Simulation summary

- a-InGaZnO₄ cooled at a rate of 3 × 10¹² K/s, O atom (bonded to 1 In, 1 Ga and 1 Zn; to 1 In, 1 Ga and 2 Zn without the defect; 2.53 Å from the defect) at an O vacancy holding two H (charge 0; as two H on metals; the missing O was bonded to 1 In, 1 Ga and 1 Zn; nearest metals Zn at 2.1 Å, In at 2.1 Å, Zn at 2.7 Å, Ga at 3.0 Å and Ga at 3.1 Å): r2SCAN (remark: not checked against measurements; a learned potential made the glass; with the core hole its sign may differ) initial-state O 1s binding-energy shift (relative to its element's mean in the defect-free film) 0.23 eV, initial-state O 1s binding-energy shift (relative to the same atom without the defect) -0.07 eV